DFT results

[r²SCAN] Y₂Ni₂Zn (Immm): formation energy = -0.43 eV/atom
[r²SCAN] TiTaNb₆ (Amm2): resistivity times mean free path along worst axis = 7.73 ×10⁻¹⁶ Ω m², spin polarisation of current = 8 %
[r²SCAN] Rh₂Ga (P6₃/mmc): resistivity times mean free path along worst axis = 15.4 ×10⁻¹⁶ Ω m²
[r²SCAN] Ba2Au4InGe3 (P-4m2): interband ε2 (0.5 eV) = 61, interband ε2 (0.75 eV) = 35, interband ε2 (1 eV) = 26, interband ε2 (1.25 eV) = 19, interband ε2 (1.5 eV) = 21, interband ε2 (2 eV) = 14